pristine TiN(100) against an amorphous HfO<sub>2</sub> surface carrying 6.7 OH groups per nm², initial uptake of tetrakis(dimethylamido)hafnium after the inhibitor butanethiol (100 Pa; a full layer wherever it stays), precursor at 10 Pa by transition-state theory on r²SCAN+rVV10 (no better than guessing on published processes) (remark: this method missed its lab check on sticking probabilities; first steps on ideal surfaces, not a film's selectivity; one patch of a glass that a learned potential made; the limits are for a further step that takes 1 s or no time; this approach missed its lab check on selectivity; uptake on HfO2 may be too low; uptake on TiN(100) is rough) => lower limit of log10(uptake rate on TiN(100) / uptake rate on HfO<sub>2</sub>) at 150 °C -69.9, lower limit of log10(uptake rate on TiN(100) / uptake rate on HfO<sub>2</sub>) at 250 °C -58.7, upper limit of the common logarithm of the ratio of the uptake rate on the (100) surface of TiN to that on HfO<sub>2</sub> at 150 °C -65.5, upper limit of the common logarithm of the ratio of the uptake rate on the (100) surface of TiN to that on HfO<sub>2</sub> at 250 °C -53.0